Computed values

An O atom (in a molecule with no bond to the surface; bonded to H and O; accepting an H bond from O) of intact adsorbed H2O2 on hydroxylated α-Al2O3(0001) surface with 15.3 bridging OH groups per nm² (adsorption density 0.73 nm⁻²) was studied in HSE06 ΔSCF on r²SCAN+rVV10 geometries (remark: less sure, as electrons probably drifted into a level that the hole pulls down), where its binding energy E_b of the oxygen 1s level with respect to the vacuum level of the surface without adsorbates (calibrated to one measured line) equals 539.09 eV and its O 1s binding energy shift relative to the substrate peak equals 4.93 eV.
An O atom (in C5H5O3Ru; bonded to O and C; one of 2 alike) of the adsorbed product of the step O-Ru(C5H5)* + O3 → O-Ru(C5H5O3)* (earlier: RuCp2 binds at O-H and loses Cp as CpH) on α-cristobalite SiO2(101) surface with 4.9 single silanol groups per nm² (adsorption density 0.61 nm⁻²) was studied in HSE06 ΔSCF on r²SCAN+rVV10 geometries (remark: its lab check passed, but had no case like this; the product may have lower forms), where its binding energy E_b of the oxygen 1s level with respect to the vacuum level of the surface without adsorbates (calibrated to one measured line) equals 539.30 eV and its O 1s binding energy shift relative to the substrate peak equals 1.35 eV.
Within r²SCAN ΔSCF on r²SCAN+rVV10 geometries, a surface O atom (bonded to H, and to C of the adsorbate; 1.3 Å above the adsorbate-free surface's top heavy atom) beside reacted CF2 (split into CHFO (with OH from the slab, on Zr) and F (on Zr)) on hydroxylated monoclinic ZrO2 (-111) facet with 4.5 μ-OH groups per nm² (adsorption density 0.75 nm⁻²) (remark: its lab check passed, but had no case like this; other products may be lower; less sure, as electrons probably drifted into a level that the hole pulls down) is found to have a binding energy E_b of the oxygen 1s level with respect to the vacuum level of the surface without adsorbates (calibrated to one measured line) of 540.64 eV, an O 1s binding energy shift relative to the substrate peak of 5.98 eV and a core-hole screening contribution to the O 1s BE shift relative to the substrate signal of 1.79 eV.
An O atom (bonded to C, and to Hf of the surface; accepting an H bond from N) of intact adsorbed HCOOH on aminated m-HfO2(001) with 3.8 bridging NH2/nm² and 3.8 bridging OH/nm² (adsorption density 0.95 nm⁻²) was studied in HSE06 ΔSCF on r²SCAN+rVV10 geometries (remark: its lab check passed, but had no case like this; the surface is metastable, as it has a lower form; at best metastable, as a reacted form is lower; less sure, as electrons probably drifted into a level that the hole pulls down), where its binding energy E_b of the oxygen 1s level with respect to the vacuum level of the surface without adsorbates (calibrated to one measured line) equals 537.78 eV and its O 1s binding energy shift relative to the substrate peak equals 3.09 eV.
A surface O atom (bonded to 2 Zn, and to Si of the adsorbate; 0.1 Å below the adsorbate-free surface's top heavy atom) beside the adsorbed product of the step SiCl3* → SiCl2* + Cl* (earlier: Si2Cl6 dissociates at its bond to SiCl3; SiCl3 = trichlorosilyl) on clean (10-10) surface of wurtzite ZnO (adsorption density 0.75 nm⁻²) was studied in HSE06 ΔSCF on r²SCAN+rVV10 geometries (remark: its lab check passed, but had no case like this; the product may have lower forms), where its binding energy E_b of the oxygen 1s level with respect to the vacuum level of the surface without adsorbates (calibrated to one measured line) equals 536.76 eV and its O 1s binding energy shift relative to the substrate peak equals 1.39 eV.
Within r²SCAN ΔSCF on r²SCAN+rVV10 geometries, a surface O atom (bonded to 4 La; 0.9 Å below the adsorbate-free surface's top heavy atom) beside reacted SiCl4 (split into Cl3Si (on La and O) and Cl (on La)) on bare hexagonal La2O3(0001) (coverage 0.83 per nm²) (remark: its lab check passed, but had no case like this; other products may be lower; a little less sure, as it converged slowly) is found to have a binding energy E_b of the oxygen 1s level with respect to the vacuum level of the surface without adsorbates (calibrated to one measured line) of 532.90 eV.